Crystal  Space group  Case  Method  Remark  Result
Pd₂Al₃ intermetallic  P3̄m1, #164  freestanding (112̄0) thin film (t = 0.42 nm), number of atomic layers N = 2  PBEsol on rescaled r²SCAN geometries  -  density of states at the Fermi level 0.750 states/(eV atom)
titanium disilicide (TiSi₂)  Fddd, #70  random distribution of Ar on the Si sublattice, 2.9 defects per 100 lattice sites, i.e. 4% of the Si sublattice  LDA on PBEsol geometries  -  density of states at the Fermi level 0.35 states/(eV atom)
copper dialuminide (CuAl₂)  I4/mcm, #140  random distribution of S on the Al sublattice, 2.9 defects per 100 lattice sites, i.e. 4% of the Al sublattice  PBEsol  many defects may have changed form on relaxing  density of states at the Fermi level 0.32 states/(eV atom)
Al3Ir  P63/mmc  free-standing 0.85 nm thick (11-20) film, 4 atomic layers  PBEsol on rescaled r²SCAN geometries  -  density of states at the Fermi level 0.272 states/(eV atom)
tantalum carbide (TaC)  Fm3̄m, #225  random distribution of Cu on the Ta sublattice, 12.0 defects per 100 lattice sites, i.e. 24% of the Ta sublattice  PBEsol  not fully relaxed  density of states at the Fermi level 0.38 states/(eV atom)
PtAl intermetallic  P2₁3, #198  freestanding (100) thin film (t = 0.73 nm), film of 6 atomic layers, two mixed Al/Pt surfaces cut 0.92 Å above the underlying Al/Pt layer, top surface covered with an ordered nitrogen adlayer of 4.2 atoms nm⁻²  r2SCAN  the adsorbed layer is unstable against desorbing as molecules  DOS(EF) normalised by the number of atoms in the conductor 0.298 states/(eV atom)
MoSi2  I4/mmm  free-standing 1.17 nm thick (001) film, 9 atomic layers, both faces Si-terminated and cut 1.29 Å above the next Mo layer, with 9.7 N atoms/nm² adsorbed in an ordered layer on the top face  r2SCAN  -  DOS(EF) normalised by the number of atoms in the conductor 0.340 states/(eV atom)
Mo  Im-3m  randomly placed Ag atoms on Mo sites, 12.0 per 100 lattice sites  LDA on PBEsol geometries  -  density of states at the Fermi level 0.67 states/(eV atom)
rhodium silicide (RhSi)  P2₁3, #198  freestanding nanowire (growth direction [100], diameter 1.69 nm), 82 atoms per unit cell, composition Rh₄₁Si₄₁  r2SCAN  partly reconstructed from the ideal cut  density of states at the Fermi level 0.324 states/(eV atom)
CoSi2  Fm-3m  randomly placed Ir atoms on Co sites, 12.1 per 100 lattice sites, or 36% of the Co sites  r²SCAN on PBEsol geometries  a cell changed shape, which a film might not allow  density of states at the Fermi level 0.27 states/(eV atom)
Ir  Fm-3m  randomly placed Ge atoms on Ir sites, 2.9 per 100 lattice sites  PBEsol  -  density of states at the Fermi level 0.88 states/(eV atom)
rhodium aluminide (RhAl)  Pm3̄m, #221  random distribution of Ni on the Rh sublattice, 11.8 defects per 100 lattice sites, i.e. 24% of the Rh sublattice  LDA on PBEsol geometries  -  density of states at the Fermi level 0.45 states/(eV atom)
Os2Al3  I4/mmm  free-standing 0.47 nm diameter [100] nanowire, 4 atoms per repeat, as Al2Os2  RPBE on rescaled r²SCAN geometries  the relaxation wasn't fully converged  density of states at the Fermi level 0.601 states/(eV atom)
copper (Cu)  Fm3̄m, #225  random distribution of Ge on the Cu sublattice, 5.8 for every 100 atomic sites of the perfect crystal  PBEsol  -  density of states at the Fermi level 0.29 states/(eV atom)
ditantalum nitride (Ta₂N)  P3̄m1, #164  freestanding (011̄1) thin film (t = 0.47 nm), atomic layers: 6, termination: Ta on N (both surfaces), as-cut outer layer spacing: 0.18 Å  RPBE on rescaled r²SCAN geometries  -  density of states at the Fermi level 0.650 states/(eV atom)
nickel monosilicide (NiSi)  Pnma, #62  random distribution of Ru on the Ni sublattice, 3.1 defects per 100 lattice sites, i.e. 6% of the Ni sublattice  PBEsol  -  density of states at the Fermi level 0.27 states/(eV atom)
platinum dialuminide (PtAl₂)  Fm3̄m, #225  freestanding (100) thin film (t = 0.79 nm), 5 atomic layers, symmetric Al termination  r2SCAN  -  density of states at the Fermi level 0.371 states/(eV atom)
niobium (Nb)  Im3̄m, #229  freestanding (110) thin film (t = 0.7 nm), 3-atomic-layer slab, ordered N adsorption on the top side at a coverage of 6.4 × 10¹⁴ atoms/cm²  PBEsol on rescaled r²SCAN geometries  -  DOS(EF) normalised by the number of atoms in the conductor 1.07 states/(eV atom)
Au  Fm-3m  free-standing 0.71 nm thick (111) film, 3 atomic layers, with 6.8 H atoms/nm² adsorbed in an ordered layer on the top face  r2SCAN  the adsorbed layer is unstable against desorbing as molecules  DOS(EF) normalised by the number of atoms in the conductor 0.316 states/(eV atom)
tungsten (W)  Im3̄m, #229  random distribution of Sb on the W sublattice, 3.0 for every 100 atomic sites of the perfect crystal  PBEsol  -  density of states at the Fermi level 0.44 states/(eV atom)
aluminum (Al)  Fm3̄m, #225  random distribution of Ta on the Al sublattice, 2.9 for every 100 atomic sites of the perfect crystal  PBEsol  -  density of states at the Fermi level 0.41 states/(eV atom)
diplatinum silicide (Pt₂Si)  I4/mmm, #139  freestanding (112) thin film (t = 1.43 nm), number of atomic layers N = 7  PBEsol + non-self-consistent spin-orbit coupling on rescaled r²SCAN geometries  -  density of states at the Fermi level 0.356 states/(eV atom)
scandium trialuminide (Al₃Sc)  Pm3̄m, #221  freestanding (110) thin film (t = 1.3 nm), 9 atomic layers, Al-terminated on both sides, ordered H adlayer of 4.2 atoms/nm² on the top surface  RPBE on rescaled r²SCAN geometries  -  DOS(EF) normalised by the number of atoms in the conductor 0.436 states/(eV atom)
ditungsten nitride (W₂N)  I4₁/amd, #141  freestanding nanowire (growth direction [100], diameter 0.93 nm), 24 atoms per unit cell, composition W₁₆N₈  r2SCAN  -  density of states at the Fermi level 0.438 states/(eV atom)
iron disilicide (FeSi₂)  P4/mmm, #123  random distribution of silicon vacancies, 6.2 per 100 lattice sites, i.e. 9% of the Si sublattice, ferromagnetic initialization  r²SCAN on PBEsol geometries  not fully relaxed; this functional tends to overestimate metals' moments  density of states at the Fermi level 0.28 states/(eV atom)
osmium monosilicide (OsSi)  Pm3̄m, #221  random distribution of Os on the Si sublattice, 6.1 per 100 lattice sites, i.e. 12% of the Si sublattice, ferromagnetic initialization  PBEsol  relaxed without spin  density of states at the Fermi level 0.32 states/(eV atom)
tantalum disilicide (TaSi₂)  P6₂22, #180  freestanding nanowire (growth direction [0001], diameter 0.65 nm), 15 atoms per unit cell, composition Ta₅Si₁₀  RPBE on rescaled r²SCAN geometries  partly reconstructed from the ideal cut  density of states at the Fermi level 0.250 states/(eV atom)
titanium monosilicide (TiSi)  Pnma, #62  random distribution of Ti on the Si sublattice, 6.2 per 100 lattice sites, i.e. 12% of the Si sublattice, ferromagnetic initialization  r²SCAN on PBEsol geometries  this functional tends to overestimate metals' moments; relaxed without spin  density of states at the Fermi level 0.53 states/(eV atom)
rhodium (Rh)  Fm3̄m, #225  random distribution of Ru on the Rh sublattice, 25.0 for every 100 atomic sites of the perfect crystal  PBEsol  -  density of states at the Fermi level 1.1 states/(eV atom)
vanadium disilicide (VSi₂)  P6₂22, #180  random distribution of silicon vacancies, 3.2 per 100 lattice sites, i.e. 5% of the Si sublattice, ferromagnetic initialization  LDA on PBEsol geometries  -  density of states at the Fermi level 0.50 states/(eV atom)
nickel monoaluminide (NiAl)  Pm3̄m, #221  random distribution of Ag on the Al sublattice, 6.1 defects per 100 lattice sites, i.e. 12% of the Al sublattice  LDA on PBEsol geometries  -  density of states at the Fermi level 0.46 states/(eV atom)
niobium disilicide (NbSi₂)  P6₂22, #180  freestanding nanowire (growth direction [0001], diameter 1.01 nm), 36 atoms per unit cell, composition Nb₁₂Si₂₄  PBEsol on rescaled r²SCAN geometries  partly reconstructed from the ideal cut; functionals differ widely on its moments; its moments gain little, and may vanish with more k-points  density of states at the Fermi level 0.695 states/(eV atom)